First-principles data

With PBE0-D3(BJ)/SMD//B3LYP-D4, we obtain for the aqueous-phase reaction of Ge(OH)3-OH with HF and H3O⁺ that breaks the Ge–O bond (associative mechanism, 3 additional explicit waters, preformed etchant complex at 1 mol/L) (remark: this method missed its lab check) a Gibbs free energy of association of the separated reactants into the reactant complex at 25 °C of 15.3 kJ mol⁻¹, a ΔG‡(TS1) relative to separated reactants (Ge–F formation + 2 H transfers, 25 °C) of 35.8 kJ mol⁻¹, a Gibbs energy of the addition intermediate at 25 °C measured from the isolated reactants of 4.6 kJ mol⁻¹, a G(TS2) − G(separated reactants) for the Ge–O bond-breaking step at 25 °C of 22.5 kJ mol⁻¹ and a Gibbs energy ΔG of the post-reactive complex relative to the reactants at infinite separation (25 °C) of 5.3 kJ mol⁻¹.
With r2SCAN-D4/SMD//B3LYP-D4, we obtain for the aqueous cleavage of the Ge-O bond of Ge(OH)3-OSiH3 (a cluster model of SiGe's oxide) by acid hydrolysis with H3O⁺ (1 further explicit water, etchant at 1 mol/L, associative path) (remark: this method missed its lab check; with so few waters the separated reactants lie too high, so the etchant seems too reactive) a Gibbs free energy of association of the separated reactants into the reactant complex at 25 °C of 21.6 kJ mol⁻¹, a ΔG of the first intermediate (adduct) vs. separated reactants at 25 °C of 57.6 kJ mol⁻¹, a G_rel of intermediate 2 (adduct, 25 °C, reference: reactants at infinite separation) of 44.1 kJ mol⁻¹, a G(TS3, Ge-O breaking + H transfer) − G(separated reactants) at 25 °C of 50.8 kJ mol⁻¹ and a Gibbs energy ΔG of the post-reactive complex relative to the reactants at infinite separation (25 °C) of 38.5 kJ mol⁻¹.
Calculations on Ge–N bond cleavage in GeF3-NH2 (a cluster model of an oxidized germanium nitride surface) by H3PO4 in aqueous solution (associative pathway, 3 additional explicit waters, etchant concentration 1 mol/L) with ωB97M-V/C-PCM//B3LYP-D4 (remark: this method missed its lab check) yield a Gibbs free energy of association of the separated reactants into the reactant complex at 25 °C of 32.8 kJ mol⁻¹, a ΔG of the first intermediate (adduct) vs. separated reactants at 25 °C of -53.3 kJ mol⁻¹, a relative free energy of TS2 at 25 °C (Ge-O bond formation, separated reactants taken as zero) of -36.2 kJ mol⁻¹, a G_rel of intermediate 2 (adduct, 25 °C, reference: reactants at infinite separation) of -100.2 kJ mol⁻¹, a Gibbs free energy at 25 °C of the 3rd activated complex (Ge-N bond scission plus 3 hydrogen transfers) minus that of the isolated reactants of -8.5 kJ mol⁻¹ and a Gibbs energy ΔG of the post-reactive complex relative to the reactants at infinite separation (25 °C) of -89.6 kJ mol⁻¹.
Calculations on the wet-etch step in which aqueous HF2⁻ breaks the Ta-O bond of the Ta2O5 cluster model TaO(OH)2-OTaO(OH)2 (no explicit water beyond the model, etchant concentration 1 mol·L⁻¹, initial binding of the new group at the metal) with ωB97M-V/C-PCM//B3LYP-D4 (remark: this method missed its lab check; includes the metal's uptake of water; the metal may hold too few waters; with so few waters the separated reactants lie too high, so the etchant seems too reactive; forms with a further bridge, which can be much lower, were left out) yield a Gibbs free energy of association of the separated reactants into the reactant complex at 25 °C of -2.2 kJ mol⁻¹, a G(TS1) − G(separated reactants) for Ta–F bond formation with H transfer at 25 °C of 0.9 kJ mol⁻¹, a ΔG of the first intermediate (bond unbroken, new non-aqua ligand on the metal) vs. separated reactants at 25 °C of -64.2 kJ mol⁻¹, a Gibbs free energy change at 25 °C from the separated reactants to the second intermediate, with the bond intact and a new non-water ligand on the metal center of -138.1 kJ mol⁻¹ and a Gibbs energy ΔG of the post-reactive complex relative to the reactants at infinite separation (25 °C) of -73.2 kJ mol⁻¹.
Calculations on aqueous Br2 oxidizing the Si-Si bond of the silicon model cluster SiH3-SiH3 (3 additional explicit water molecules, 1 M etchant, single-step oxidation) with ωB97M-V/SMD//B3LYP-D4 (remark: this method missed its lab check) yield a Gibbs free energy of association of the separated reactants into the reactant complex at 25 °C of 33.3 kJ mol⁻¹, a Gibbs energy of the transition state relative to the separated reactants (Si-O forms, Si-Br forms, Si-Si breaks and Br-Br breaks, 25 °C) of 90.9 kJ/mol and a Gibbs energy ΔG of the post-reactive complex relative to the reactants at infinite separation (25 °C) of -285.2 kJ mol⁻¹.
With ωB97M-V/C-PCM//B3LYP-D4, we obtain for the wet-etch step in which aqueous H2PO4⁻ breaks the W-O bond of the WO3 cluster model WO2(OH)-OWO2OH (3 additional explicit H₂O, etchant at 1 mol L⁻¹, path starting with binding of the new group at the metal center) (remark: this method missed its lab check; includes the metal's uptake of water; the metal may hold too few waters; forms with a further bridge, which can be much lower, were left out) a Gibbs free energy of association of the separated reactants into the reactant complex at 25 °C of -106.9 kJ mol⁻¹, a Gibbs free energy of the first transition state (W-O bond formation) relative to the separated reactants at 25 °C of -89.3 kJ mol⁻¹, a ΔG of the first intermediate (bond unbroken, new non-aqua ligand on the metal) vs. separated reactants at 25 °C of -118.4 kJ mol⁻¹, a relative free energy of TS2 at 25 °C (W-O bond formation, separated reactants taken as zero) of -100.7 kJ mol⁻¹, a Gibbs free energy change at 25 °C from the separated reactants to the second intermediate, with the bond intact and a new non-water ligand on the metal center of -118.0 kJ mol⁻¹ and a ΔG‡ for W-O bond cleavage via TS3 measured from the separated reactants at 25 °C of -86.8 kJ mol⁻¹.
With ωB97M-V/SMD//B3LYP-D4, we obtain for hydrolytic cleavage of the indium–arsenic bond of the InAs model compound In(OH)2(H2O)-AsH2 by H2O in an aqueous medium (3 extra explicit H2O, pure water, hydrolysis reaction) (remark: this method missed its lab check; includes the metal's uptake of water; the metal may hold too few waters) a Gibbs free energy of association of the separated reactants into the reactant complex at 25 °C of -7.4 kJ mol⁻¹, a G(TS2) − G(separated reactants) for the In–As bond-breaking step at 25 °C of 44.0 kJ mol⁻¹ and a Gibbs energy ΔG of the post-reactive complex relative to the reactants at infinite separation (25 °C) of 37.1 kJ mol⁻¹.
With PBE0-D3(BJ)/SMD//B3LYP-D4, we obtain for Si-C cleavage by HF(aq) in SiF3-CH2CH2SiH3 (cluster model for SiC or SiCO) (associative pathway, 3 additional explicit waters, etchant concentration 1 mol/L) (remark: this method missed its lab check) a Gibbs free energy of association of the separated reactants into the reactant complex at 25 °C of 30.5 kJ mol⁻¹, a ΔG‡(TS1) relative to separated reactants (Si–F formation + 2 H transfers, 25 °C) of 49.3 kJ mol⁻¹, a Gibbs energy of the addition intermediate at 25 °C measured from the isolated reactants of 28.6 kJ mol⁻¹, a Gibbs energy of the second transition state relative to the separated reactants (Si-O forms, Si-C breaks and 2 H transfers, 25 °C) of 133.9 kJ/mol and a Gibbs energy ΔG of the post-reactive complex relative to the reactants at infinite separation (25 °C) of -67.8 kJ mol⁻¹.